Computed values

With r2SCAN, we obtain for a substitutional fluorine impurity at the carbon site paired with a substitutional magnesium impurity at the silicon site in 4H-silicon carbide (4H polytype, charge -1, Cs symmetry, atom: the defect's F, with 1 Si and 1 Mg as neighbours) a Si-F-Mg angle of 148 deg.

With r²SCAN+rVV10, we obtain for the etch step (*N)2SiF2 + HF(g) → (*N)SiF3 + *NH (HF breaking the Si-N back bond; once the site has reacted with 1 HF) on a-Si₃N₄ surface at coverages of 4.3 nm⁻² for NH₂ and 4.3 nm⁻² for NH (attack on the 1.73 Å bond of the Si with pre-reaction bonds to F (1.59, 1.61 Å) and N (1.73, 1.75 Å), in a cell of 1.16 nm²) (remark: a proton is already shared or passed in the adsorbed state; one patch of a glass that a learned potential made; one site of one small amorphous model; the surface is metastable, as it has a lower form) a zero-point energy term ΔZPE in the reaction barrier from the adsorbed state of -0.02 eV and a ZPE correction to the reactant adsorption energy of 0.06 eV.

With LAK on r²SCAN geometries, we obtain for a Ga atom (bonded to 4 O; to 5 O without the defect; 3.87 Å from the defect) at an O vacancy holding one H (charge -1; as H on metal; the missing O was bonded to 3 Ga; nearest metals Ga at 1.9 Å, Ga at 2.0 Å, Ga at 2.5 Å, Ga at 2.9 Å and Zn at 3.0 Å) in amorphous Ga-Zn oxide (Ga:Zn = 5:1) (remark: such values missed their lab check; a learned potential made the glass; metals trap two of the electrons; includes a lasting rearrangement of the glass) a C_Q (e²qQ/h) of ⁷¹Ga of 22.7 MHz.

With HSE06, we obtain for a substitutional carbon impurity at the aluminum site paired with a substitutional silicon impurity at the aluminum site in alpha-aluminium oxide (space group R3̄c, rhombohedral) (charge +1, spin 1/2, about C3 symmetry, nucleus: Al with 6 O at 1.84 to 1.97 Å, 2.84 Å from the atom with the most spin, mean of 3 alike) an aluminum-27 nuclear quadrupole coupling eQV_zz/h of 5.80 MHz, an electric field gradient asymmetry parameter of 0.42 and a Voronoi spin population of the atom of 0.001 electrons.

Calculations on the reaction Te(C2H5)2(g) → TeC2H5* + C2H5* (dissociative adsorption; TeC2H5 goes to the Ga atom and C2H5 to the As atom) at two bonded surface atoms (bare Ga and bare As) on GaAs(110) surface without adsorbates (A = 1.35 nm² per surface cell) with HSE06-D3(BJ)//r²SCAN+rVV10 (remark: not checked against measurements) yield an E_ads before reaction (negative = bound) of -1.64 eV and an energy of the product relative to the separated reactants of -1.92 eV.

Calculations on the (011̄2) facet of TiSi₂ (titanium disilicide) (space group P6₂22, hexagonal) (C40 structure, 15.3 Å slab, relaxed in the 1×1 cell, cut between atomic planes 0.44 Å apart, with 1 Si per cell outermost on one side and 2 Si per cell on the other, on the side cut with 2 Si per cell outermost, for the Si atom 0.62 Å below the outermost atom) with r2SCAN (remark: r2SCAN probably overstates the clean faces' magnetism) yield an out-of-plane displacement Δz from the bulk site (positive outward) of -0.68 Å, an in-plane displacement from the bulk position of 1.09 Å, a QTAIM atomic charge of -0.35 e and a d_min(Si-Si) of 2.321 Å.

Calculations on a single P adatom on clean AlN(101̄0) with r²SCAN+rVV10 yield a shortest adatom–N bond length at the saddle point of the hop with the lowest activation energy of 2.18 Å, an adatom height at the transition state of the easiest hop, relative to the clean surface's outermost atom of 1.52 Å, a QTAIM (Bader) charge at the saddle point of the lowest-barrier hop of -0.36 e and an absolute value of the Hirshfeld-projected spin moment on the adatom, easiest-hop TS of 0.31 μ_B.

Calculations on h-BN-like AlN with 16.7% Fe substitution on the cation sublattice, layers constrained to be planar (cell and ions relaxed to zero stress, single Al₄₀Fe₈N₄₈ SQS cell) with HSE06 on r²SCAN+rVV10 geometries (remark: not checked against measurements; an electronic state is unsure) yield an E_VBM − E_VBM(wurtzite), aligned at the anions of 1.26 eV and a shift of the conduction band minimum from its wurtzite-phase value, referenced to the anions of -0.60 eV.

Calculations on a V atom (in C6H14O3V; bonded to 3 O, and to 2 O of the surface) of the adsorbed product of the step O-H* + VO(OiPr)3 → O-VO(OiPr)2* + iPrOH on monoclinic HfO₂(1̄11) hydroxylated to 2.3 bridged and 2.3 terminal OH groups/nm² (coverage = 0.76/nm2) with r²SCAN on r²SCAN+rVV10 geometries (remark: the product may have lower forms; less sure, as electrons probably drifted into a level that the hole pulls down) yield a Bader charge of V with the core hole (hole charge included) of 1.90 e and a ΔN_Bader of the adsorbate (core-hole state minus ground state, overestimates charge transfer) of 0.55.

Calculations on Si on Ga's site next to a vacancy of P in zinc-blende GaP (space group F-43m) (charge -1, spin 1/2, about C1 symmetry, nucleus: P with 4 Ga at 2.35 to 2.39 Å, 2.39 Å from the atom with the most spin) with HSE06 (remark: a lower, rearranged state exists; the isotropic part lacks core polarization) yield a smallest-magnitude principal value of the ³¹P hyperfine tensor of 111 MHz, a ³¹P principal hyperfine coupling constant (intermediate in magnitude) of 115 MHz and a ³¹P A-tensor principal component of greatest magnitude of 161 MHz.

Calculations on an In atom (with a share of the trapped electrons; neighbours O at 2.10, 2.17, 2.21 and 2.33 Å; H at 1.93 Å; nearest metal In at 2.98 Å; 1.68 Å from the defect) at an O vacancy holding one H (charge -1; as H on metal; the missing O was bonded to 3 In; nearest metals In at 1.7 Å, In at 1.8 Å, In at 2.2 Å, Zn at 3.1 Å and In at 3.2 Å) in amorphous InGaZnO4 with HSE06 on r²SCAN geometries (remark: such values missed their lab check, which had only other elements; a learned potential made the glass; it may ionize in a larger cell; metals trap two of the electrons, and in HSE06 such forms are almost never as stable as charge +1; the sign means little, as η is near 1) yield a C_Q(¹¹⁵In) of 236 MHz and a quadrupolar asymmetry parameter η_Q of 0.89.

Calculations on TS1 for Si–O cleavage by HF in the SiO₂ cluster model SiF₃-OSi(OH)₃ in aqueous solution (4 further explicit waters, etchant at 1 mol/L, associative path; at this point: Si-F forms and H transfer) with ωB97M-V/SMD//B3LYP-D4 yield a Si–O(leaving group) Wiberg bond index of 0.78, an IAO charge on the central Si atom of 2.12 e, an IAO partial charge of the leaving oxygen atom of -1.02 e and a Wiberg bond index (WBI) for the incipient Si–F bond of 0.10.

With PBEsol, we obtain for the band of the scissor of CH2 bonded to C and N (mixed with the antisymmetric deformation of CH3 bonded to C; 2 modes per cell) at the reacting site after the step N-H* + Hf(NEtMe)4 → N-Hf(NEtMe)3* + HNEtMe on (2×1)-reconstructed Si(100) surface with each dimer capped by one NH₂ and one H and all NH₂ on the same side of the row (in-plane cell area of 1.2 nm²) (remark: the product may have lower forms) an intensity-weighted harmonic frequency ΣI_iω_i/ΣI_i of 1393 cm^-1.

With r2SCAN, we obtain for an interstitial iron atom in RhSi (rhodium silicide) (space group Pnma, orthorhombic) (remark: not checked against measurements) a solution energy of Fe relative to bulk Fe of 2.27 eV.

Calculations on the etch step (*NH)Si(CH3)3 + H2O(g) → *NH2 + Si(CH3)3(OH)(g) (H2O breaking the last Si-N back bond) on α-cristobalite SiO2(101) with 4.9 single silanols per nm² (1.63 nm² cell) with HSE06-D3(BJ)//r²SCAN+rVV10 with a ωB97M-V cluster correction (remark: not checked against measurements) yield an adsorption energy E_ads before reaction (negative = exothermic) of -0.66 eV, an E(separated products) − E(separated reactants) of 0.13 eV and a reaction energy from separated reactants to adsorbed products of -0.55 eV.

With optB88-vdW//rev-vdW-DF2, we obtain for cleavage of AlFI₃* into AlFI₂* + I* on a D0₂₃ ZrAl₃(110) slab terminated by Al (remark: this method puts whole depositions too far uphill) a reaction energy E_rxn, non-interacting separate adsorbates of -1.09 eV.

Calculations on a Pca2_1 Hf₀.₅Zr₀.₅O₂(111) ferroelectric capacitor with Pt(111) electrodes under short-circuit boundary conditions (6 cation planes thick, ordered alloy, fcc Pt strained to fit the film, abrupt single-domain model, polarization counted from cubic fluorite, with 1 O added for each outermost cation at its top interface, polarized away from the top interface, at the interface that the polarization points away from) with r²SCAN+rVV10 (remark: not checked against measurements; an electrode reconstructed) yield an areal number density of film O to electrode Pt contacts of 30.9 per nm², a closest O(film)···Pt(electrode) contact of 1.97 Å, an average O(film)–Pt(electrode) bond length of 2.07 Å, an areal number density of film Hf to electrode Pt contacts of 4.4 per nm², a closest Hf(film)···Pt(electrode) contact of 2.92 Å and an average Hf(film)–Pt(electrode) bond length of 3.04 Å.

Calculations on the Zn-precovered Ir(111) slab (15.5 Zn atoms/nm²) with adsorbed Ir(acac)3 (1.61 nm² cell, acac: acetylacetonate) with rev-vdW-DF2 yield a largest C-C bond length inside the adsorbate of 1.51 Å, an Ir-O bond length of the adsorbed species of 2.01 Å and a maximum C-O bond length within the adsorbate of 1.29 Å.

With r²SCAN+rVV10, we obtain for the reaction Al-O + H2 → Al-H + H-O of one molecule with one Al-O bond in amorphous LaAlO₃ network (one site chosen for a low-lying TS, bond length 1.76 Å, attacked Al neighbors: 4 O, leaving O neighbors: 1 Al + 3 La, angles to the bond: 84°, 123°, 131°) (remark: not checked against measurements; a learned potential made the glass; other bonds change too; the search is unsure in glasses with a metal) an energy of the pre-reaction complex relative to the gas-phase molecule and the bare glass of 0.16 eV.

With harmonic transition-state theory on rev-vdW-DF2, we obtain for the reaction SiHCl3* → SiHCl2* + Cl* on Si-terminated tetragonal MoSi2(112) precovered with 2.4 (CH3)3CN per nm² (1.65 nm² cell) (remark: this method missed its lab check on clean surfaces' barriers; the layer rearranges into a higher form than its reference, and a lower one may exist; the barrier may be too low, as DFT didn't follow the whole path) a log10 of the reverse rate coefficient in s⁻¹ per surface site at 300 °C, for unit coverages of the reacting species of -7.9.

Calculations on Sc substituting for one Al atom at a depth of 2.1 Å in Al/Co-terminated CoAl(110) with rev-vdW-DF2 (remark: this method missed its lab check on pure metals) yield a substitution energy of Sc for Al relative to bulk Sc and bulk Al of 0.58 eV and a segregation energy relative to the equivalent site 4.1 Å below the surface (negative if this site is favored) of -0.04 eV.

Calculations on the splitting of an acac ligand from adsorbed Ru(acac)3, giving adsorbed Ru(acac)2 and co-adsorbed acac, on the ruthenium (101̄5) surface precovered with 5.9 NH per square nanometre (1.69 nm² cell, acac: acetylacetonate) with RPBE//rev-vdW-DF2 (remark: the layer rearranges into a higher form than its reference, and a lower one may exist; the search may have missed a lower arrangement of the layer; the clean surface was searched harder than the layer) yield a coverage-induced shift of the transition-state energy from its clean-surface value, both relative to the gas phase of 3.07 eV.

With r2SCAN, we obtain for substitutional Zr on Cu sites at the (112)[11̄0] symmetric tilt grain boundary of θ-phase CuAl₂ (0.83 nm² per solute atom) (remark: not checked against measurements) a segregation energy at the most stable site, relative to a substitutional site in bulk CuAl₂ (negative = favorable segregation) of -2.01 eV.

Calculations on a Mg atom (in C5H5Mg; bonded to 5 C, and to 2 Ge of the surface) of the adsorbed product of the step MgCp2 → Mg(C5H5)* + C5H5* on bare Ge(100) p(2×2) surface with tilted dimers (coverage = 0.78/nm2) with HSE06 ΔSCF on r²SCAN+rVV10 geometries (remark: not checked against measurements; the product may have lower forms) yield a Mg 2p3/2 core-level binding-energy shift relative to Mg with 10 C neighbours in gaseous bis(cyclopentadienyl)magnesium of -1.62 eV.